Simulation summary

Pd4AuCuSn4 (Pm) / HSE06 hybrid DFT / volume 18.9 Å³ per atom
Nb3VO10 (P1) / HSE06 hybrid DFT / computed band gap 3.41 eV